{"formula": "rhombohedral WS2", "case": "freestanding sheet, 1L", "xc": "MACE-MPA-0+D3(BJ) (machine-learned potential)", "cleavage energy [J/m^2]": 0.5}
{"formula": "tetragonal PtZnO2", "sg": "P4/nmm, #129", "case": "freestanding sheet, 3 layers thick", "xc": "rev-vdW-DF2", "cleavage energy [J/m^2]": 0.5}